crystal & space group & method & remark & result \\
\hline
LaPd & Cmcm & r2SCAN meta-GGA & - & maximum phonon wavenumber 133 cm⁻¹; DOS-weighted average phonon frequency ωav 83 cm⁻¹; Debye temperature from the first moment of the phonon density of states 160 K; largest phonon band gap 0 cm⁻¹; ZPE 15.5 meV atom⁻¹; specific heat capacity at constant volume cV (T = 298 K) 0.200 J/g·K \\
DyAs & Fm-3m & r2SCAN meta-GGA & - & maximum phonon wavenumber 198 cm⁻¹; DOS-weighted average phonon frequency ωav 135 cm⁻¹; Debye temperature from the first moment of the phonon density of states 260 K; largest phonon band gap 0 cm⁻¹; ZPE 25.2 meV atom⁻¹; specific heat capacity at constant volume cV (T = 298 K) 0.202 J/g·K \\
Mg3SbN & Pm-3m & r2SCAN meta-GGA & - & maximum phonon wavenumber 540 cm⁻¹; highest zone-center longitudinal optical phonon frequency 530 cm⁻¹; DOS-weighted average phonon frequency ωav 257 cm⁻¹; Debye temperature from the first moment of the phonon density of states 492 K; largest phonon band gap 0 cm⁻¹; ZPE 47.7 meV atom⁻¹ \\
Ba2FeInO5 & Cmc21 & r2SCAN+U & - & maximum phonon wavenumber 678 cm⁻¹; highest zone-center longitudinal optical phonon frequency 678 cm⁻¹; DOS-weighted average phonon frequency ωav 269 cm⁻¹; Debye temperature from the first moment of the phonon density of states 516 K; largest phonon band gap 22 cm⁻¹; ZPE 50.1 meV atom⁻¹ \\
LaCu3Rh4O12 & Im-3 & r2SCAN meta-GGA & may be too low, without LO-TO splitting & maximum phonon wavenumber 664 cm⁻¹ \\
CaYAgSe3 & P21/m & r2SCAN meta-GGA & - & maximum phonon wavenumber 233 cm⁻¹; highest zone-center longitudinal optical phonon frequency 233 cm⁻¹; DOS-weighted average phonon frequency ωav 127 cm⁻¹; Debye temperature from the first moment of the phonon density of states 244 K; largest phonon band gap 0 cm⁻¹; ZPE 23.7 meV atom⁻¹ \\
Bi(BF4)3 & P6_3/m & r2SCAN meta-GGA & - & maximum phonon wavenumber 1337 cm⁻¹; DOS-weighted average phonon frequency ωav 433 cm⁻¹; Debye temperature from the first moment of the phonon density of states 831 K; largest phonon band gap 208 cm⁻¹; ZPE 80.5 meV atom⁻¹; specific heat capacity at constant volume cV (T = 298 K) 0.593 J/g·K \\
NiRuSe4 & P2_1/c & r2SCAN meta-GGA & may be too low, without LO-TO splitting & maximum phonon wavenumber 269 cm⁻¹ \\
La3GeS6 & Cmc2_1 & r2SCAN+rVV10 & has imaginary modes; may be too low, without LO-TO splitting & maximum phonon wavenumber 333 cm⁻¹ \\
CaNiPd3O8 & R-3m & r2SCAN+U & - & maximum phonon wavenumber 623 cm⁻¹; highest zone-center longitudinal optical phonon frequency 622 cm⁻¹; DOS-weighted average phonon frequency ωav 387 cm⁻¹; Debye temperature from the first moment of the phonon density of states 743 K; largest phonon band gap 0 cm⁻¹; ZPE 72.1 meV atom⁻¹ \\
Mn3PdO8 & R-3m & r2SCAN+U+rVV10 & - & maximum phonon wavenumber 672 cm⁻¹; highest zone-center longitudinal optical phonon frequency 672 cm⁻¹; DOS-weighted average phonon frequency ωav 437 cm⁻¹; Debye temperature from the first moment of the phonon density of states 838 K; largest phonon band gap 0 cm⁻¹; ZPE 81.3 meV atom⁻¹ \\
SrZnSbF & P4/nmm & r2SCAN meta-GGA & may be too low, without LO-TO splitting & maximum phonon wavenumber 316 cm⁻¹ \\
BiNiIn2O6 & R3 & r2SCAN+U & may be too low, without LO-TO splitting & maximum phonon wavenumber 584 cm⁻¹ \\
chalcopyrite InGaSb2 & - & r2SCAN+rVV10 & may be too low, without LO-TO splitting & maximum phonon wavenumber 218 cm⁻¹ \\
Hf2TiO6 & P4_2/mnm & r2SCAN meta-GGA & - & maximum phonon wavenumber 806 cm⁻¹; DOS-weighted average phonon frequency ωav 358 cm⁻¹; Debye temperature from the first moment of the phonon density of states 687 K; largest phonon band gap 34 cm⁻¹; ZPE 66.6 meV atom⁻¹; specific heat capacity at constant volume cV (T = 298 K) 0.343 J/g·K \\
KGdPdO3 & C2/m & r2SCAN meta-GGA & - & maximum phonon wavenumber 745 cm⁻¹; highest zone-center longitudinal optical phonon frequency 740 cm⁻¹; DOS-weighted average phonon frequency ωav 269 cm⁻¹; Debye temperature from the first moment of the phonon density of states 516 K; largest phonon band gap 68 cm⁻¹; ZPE 50.0 meV atom⁻¹ \\
Ta2V3Si & P63/mmc & r2SCAN meta-GGA & - & maximum phonon wavenumber 439 cm⁻¹; DOS-weighted average phonon frequency ωav 208 cm⁻¹; Debye temperature from the first moment of the phonon density of states 399 K; largest phonon band gap 55 cm⁻¹; ZPE 38.7 meV atom⁻¹; specific heat capacity at constant volume cV (T = 298 K) 0.251 J/g·K \\
Hf6Al6N & Fd-3m & r2SCAN meta-GGA & - & maximum phonon wavenumber 447 cm⁻¹; DOS-weighted average phonon frequency ωav 224 cm⁻¹; Debye temperature from the first moment of the phonon density of states 430 K; largest phonon band gap 51 cm⁻¹; ZPE 41.7 meV atom⁻¹; specific heat capacity at constant volume cV (T = 298 K) 0.232 J/g·K \\
CaCr2O7 & P21 & r2SCAN meta-GGA & - & maximum phonon wavenumber 1077 cm⁻¹; highest zone-center longitudinal optical phonon frequency 1077 cm⁻¹; DOS-weighted average phonon frequency ωav 409 cm⁻¹; Debye temperature from the first moment of the phonon density of states 784 K; largest phonon band gap 242 cm⁻¹; ZPE 76.0 meV atom⁻¹ \\
ScSn2 & I4_1/amd & r2SCAN meta-GGA & - & maximum phonon wavenumber 222 cm⁻¹; DOS-weighted average phonon frequency ωav 127 cm⁻¹; Debye temperature from the first moment of the phonon density of states 244 K; largest phonon band gap 8 cm⁻¹; ZPE 23.7 meV atom⁻¹; specific heat capacity at constant volume cV (T = 298 K) 0.256 J/g·K \\
K5AuAs2 & P6_3/mmc & r2SCAN+rVV10 & has imaginary modes & maximum phonon wavenumber 225 cm⁻¹; highest zone-center longitudinal optical phonon frequency 225 cm⁻¹ \\
ScGa(BO3)2 & R-3 & r2SCAN meta-GGA & - & maximum phonon wavenumber 1399 cm⁻¹; highest zone-center longitudinal optical phonon frequency 1399 cm⁻¹; DOS-weighted average phonon frequency ωav 548 cm⁻¹; Debye temperature from the first moment of the phonon density of states 1052 K; largest phonon band gap 281 cm⁻¹; ZPE 102.0 meV atom⁻¹ \\
m-tantalum trisulfide & - & r2SCAN+rVV10 & - & maximum phonon wavenumber 509 cm⁻¹; DOS-weighted average phonon frequency ωav 250 cm⁻¹; Debye temperature from the first moment of the phonon density of states 480 K; largest phonon band gap 39 cm⁻¹; ZPE 46.5 meV atom⁻¹; specific heat capacity at constant volume cV (T = 298 K) 0.314 J/g·K \\
NaSbCl2F4 & P4_2/m & r2SCAN meta-GGA & - & maximum phonon wavenumber 631 cm⁻¹; highest zone-center longitudinal optical phonon frequency 631 cm⁻¹; DOS-weighted average phonon frequency ωav 243 cm⁻¹; Debye temperature from the first moment of the phonon density of states 466 K; largest phonon band gap 131 cm⁻¹; ZPE 45.2 meV atom⁻¹ \\